Task: estimate the r2SCAN meta-GGA result for Ga substituting for Si in YAuSi in P63/mmc (1 in 8).
Answer: cell parameter a 4.280 Å, c 7.842 Å, average distance from the dopant site to its 3 nearest neighbors 2.512 Å and change in average atomic volume 0.100 %